Computed values

Within LDA, NpPd2Si2 (I4/mmm) (+3.6% biaxial strain in the (110) plane, other dimensions held) (remark: not the ground state) is found to have an electronic density of states near the Fermi level (within about 0.2 eV) of 2.257 states/eV per atom, a degree of spin polarisation around E_F of 69.13 % and a largest atomic spin magnetic moment of 3.464 μ_B.